Calculated properties

rhombohedral In2PBi (R3m), in the In2PSb lattice
functional: PBEsol
mean nearest-neighbor separation: 2.606 angstrom
average Bi-site bond length (4 nearest neighbors): 2.806 angstrom

monoclinic MgGeSn2N4 (C2), +3% [001]/[010] shear strain
functional: PBE
mean nearest-neighbor separation: 2.043 angstrom
distance from germanium to the closest atom in its first coordination shell: 1.904 angstrom
maximum first-shell bond length around germanium: 2.216 angstrom

orthorhombic MgZnSiO4 (Imma), uniaxially strained by +2.4% along [001], zero transverse strain
functional: PBEsol
mean nearest-neighbor separation: 1.794 angstrom
distance from oxygen to the closest atom in its first coordination shell: 1.675 angstrom
maximum first-shell bond length around oxygen: 1.682 angstrom

trigonal LaScO3 (lanthanum scandate) (P3m1), in the GdScO3 lattice
functional: PBEsol
mean nearest-neighbor separation: 2.149 angstrom
average La-site bond length (7 nearest neighbors): 2.390 angstrom

LaScBiAlO6 (R3), +1.8% shear strain between [11-20] and [1-100]
functional: PBE
mean nearest-neighbor separation: 2.047 angstrom
distance from lanthanum to the closest atom in its first coordination shell: 2.321 angstrom
maximum first-shell bond length around lanthanum: 2.340 angstrom

PbO (lead(II) oxide), ultrathin sheet, +2.4% in-plane uniaxial strain perpendicular to the shortest lattice vector, other dimensions fixed
functional: r2SCAN
mean nearest-neighbor separation: 2.223 angstrom
out-of-plane distance between the outermost atoms: 2.700 angstrom
distance from lead to the closest atom in its first coordination shell: 2.223 angstrom
maximum first-shell bond length around lead: 2.476 angstrom

WReO6, ultrathin sheet
functional: PBEsol
remark: doubtful
mean nearest-neighbor separation: 1.796 angstrom
distance from oxygen to the closest atom in its first coordination shell: 1.678 angstrom

orthorhombic WMo2VS8 (Imm2), +2.25% [001]/[010] shear strain
functional: r2SCAN+D3(BJ)
mean nearest-neighbor separation: 2.378 angstrom
distance from tungsten to the closest atom in its first coordination shell: 2.376 angstrom
maximum first-shell bond length around tungsten: 2.395 angstrom

trigonal ordered In0.75Ga0.125Al0.125N (P3m1), (0001)-plane biaxial strain: +3%, cell clamped out of plane
functional: LDA
mean nearest-neighbor separation: 2.027 angstrom
distance from aluminum to the closest atom in its first coordination shell: 1.899 angstrom
maximum first-shell bond length around aluminum: 1.954 angstrom

Ta3MoO6 (R3), +1% uniaxial strain along [0001], other dimensions held
functional: PBEsol
mean nearest-neighbor separation: 2.098 angstrom
distance from molybdenum to the closest atom in its first coordination shell: 2.125 angstrom
maximum first-shell bond length around molybdenum: 2.154 angstrom

orthorhombic HfSnSi2O8 (Pmmm), in the SnGeSi2O8 lattice
functional: PBEsol
mean nearest-neighbor separation: 1.825 angstrom
average Hf-site bond length (6 nearest neighbors): 1.952 angstrom

VMoO5 (vanadyl molybdate), ultrathin sheet, uniaxial strain εyy = +2%, y in-plane and ⊥ shortest lattice vector
functional: PBEsol
mean nearest-neighbor separation: 1.714 angstrom
out-of-plane distance between the outermost atoms: 6.227 angstrom
distance from molybdenum to the closest atom in its first coordination shell: 1.774 angstrom
maximum first-shell bond length around molybdenum: 1.776 angstrom
in-plane strain perpendicular to the loading direction: -0.722 %

monoclinic ordered In0.5Ga0.5N (Cm), uniaxially strained by -1.5% along [010], zero transverse strain
functional: PBEsol
mean nearest-neighbor separation: 1.994 angstrom
distance from nitrogen to the closest atom in its first coordination shell: 1.911 angstrom
maximum first-shell bond length around nitrogen: 2.167 angstrom

tetragonal PbSnHf2O6 (P4/mmm)
functional: PBEsol
remark: doubtful
mean nearest-neighbor separation: 2.218 angstrom
cell parameter along the c axis: 8.202 angstrom
average Hf-site bond length (6 nearest neighbors): 2.050 angstrom

Cu2Ru2AsSb (P4mm), on the lattice of Cu2Fe2AsSb
functional: PBE
mean nearest-neighbor separation: 2.503 angstrom
average Ru-site bond length (12 nearest neighbors): 2.669 angstrom

rhombohedral ordered CdSn0.5Ge0.5O3 (R3), (0001)-plane biaxial strain: +2.4%, cell clamped out of plane
functional: PBE
mean nearest-neighbor separation: 2.051 angstrom
distance from tin to the closest atom in its first coordination shell: 2.114 angstrom
maximum first-shell bond length around tin: 2.152 angstrom

BiOI, sheet, +3% uniaxial strain along a shortest lattice vector
functional: LDA
mean nearest-neighbor separation: 2.651 angstrom
out-of-plane distance between the outermost atoms: 5.982 angstrom
distance from iodine to the closest atom in its first coordination shell: 3.333 angstrom
maximum first-shell bond length around iodine: 4.199 angstrom
in-plane strain perpendicular to the loading direction: -1.013 %

LiNbO3 (P4mm), +3.38% shear strain between [001] and [110]
functional: PBEsol
mean nearest-neighbor separation: 1.918 angstrom
distance from oxygen to the closest atom in its first coordination shell: 1.792 angstrom
maximum first-shell bond length around oxygen: 2.104 angstrom

cubic AuZn (Pm-3m), in the MnZn lattice
functional: PBEsol
mean nearest-neighbor separation: 2.543 angstrom
average Au-site bond length (8 nearest neighbors): 2.543 angstrom

cubic TaRu2 (Fd-3m), in the TaFe2 lattice
functional: PBEsol
mean nearest-neighbor separation: 2.506 angstrom
average Ru-site bond length (6 nearest neighbors): 2.369 angstrom

rhombohedral Sc3Ga3WO12 (R3), in the In3Ga3WO12 lattice
functional: PBE
mean nearest-neighbor separation: 1.957 angstrom
average Sc-site bond length (7 nearest neighbors): 2.251 angstrom

ordered Hf0.5Zr0.5SeTe, ultrathin sheet
functional: PBE
mean nearest-neighbor separation: 2.758 angstrom
out-of-plane distance between the outermost atoms: 3.699 angstrom
cell length a: 3.868 angstrom
length of lattice vector b: 6.708 angstrom
average Zr-site bond length (6 nearest neighbors): 2.778 angstrom

SnWSe4, ultrathin sheet
functional: r2SCAN
mean nearest-neighbor separation: 2.579 angstrom
out-of-plane distance between the outermost atoms: 3.320 angstrom
cell length a: 3.465 angstrom
length of lattice vector b: 6.655 angstrom
average Sn-site bond length (6 nearest neighbors): 2.817 angstrom

orthorhombic SiO2 (silica) (Pbcn), in the GeO2 lattice
functional: PBEsol
mean nearest-neighbor separation: 1.838 angstrom
average Si-site bond length (6 nearest neighbors): 1.889 angstrom

trigonal InAl5N6 (P3m1), +1.8% [1-100]/[11-20] shear strain
functional: PBEsol
mean nearest-neighbor separation: 1.907 angstrom
distance from aluminum to the closest atom in its first coordination shell: 1.876 angstrom
maximum first-shell bond length around aluminum: 1.926 angstrom

monoclinic Sc2O3 (scandium oxide) (C2/m), uniaxially strained by -3.6% along [001], zero transverse strain
functional: r2SCAN
mean nearest-neighbor separation: 2.020 angstrom
distance from scandium to the closest atom in its first coordination shell: 1.995 angstrom
maximum first-shell bond length around scandium: 2.357 angstrom

CsYCdSe3 (Cmcm), +1.2% shear strain between [010] and [001]
functional: PBEsol
mean nearest-neighbor separation: 2.816 angstrom
distance from cadmium to the closest atom in its first coordination shell: 2.588 angstrom
maximum first-shell bond length around cadmium: 2.660 angstrom

cubic CdGa2S4 (cadmium thiogallate) (Fd-3m), in the CdAl2S4 lattice
functional: PBEsol
mean nearest-neighbor separation: 2.439 angstrom
average Ga-site bond length (6 nearest neighbors): 2.436 angstrom

WS2 (P63/mmc), +3% biaxial strain in the (0001) plane, other dimensions held
functional: PBE+D3(BJ)
mean nearest-neighbor separation: 2.429 angstrom
distance from sulfur to the closest atom in its first coordination shell: 2.429 angstrom
maximum first-shell bond length around sulfur: 2.429 angstrom

trigonal VRuSi (P31m), in the WRuSi lattice
functional: PBEsol
mean nearest-neighbor separation: 2.447 angstrom
average V-site bond length (15 nearest neighbors): 2.880 angstrom

21R-silicon carbide (R3m), (0001)-plane biaxial strain: +2%, cell clamped out of plane
functional: PBEsol
mean nearest-neighbor separation: 1.900 angstrom
distance from silicon to the closest atom in its first coordination shell: 1.898 angstrom
maximum first-shell bond length around silicon: 1.918 angstrom

PtS2 (platinum disulfide), ultrathin sheet, in the PtSe2 lattice
functional: PBE
mean nearest-neighbor separation: 2.444 angstrom
out-of-plane distance between the outermost atoms: 2.278 angstrom
average S-site bond length (3 nearest neighbors): 2.444 angstrom